r²SCAN run on monoclinic Ti6TaPt5 (P2/m) finished: states at Fermi level with spin-orbit coupling = 0.66 per eV per atom, cohesive energy with spin-orbit coupling = 5.89 eV/atom